Simulation summary

## ScF3 (bulk) in Pm-3m, etch reaction ScF3(s) + 2 HCOOH(g) → ScF(HCOO)2(g) + 2 HF(g)
RPBE//r2SCAN+rVV10 results
remark: only r2SCAN+rVV10 has a lab check's verdict
total reaction energy per atom removed: 2.39 eV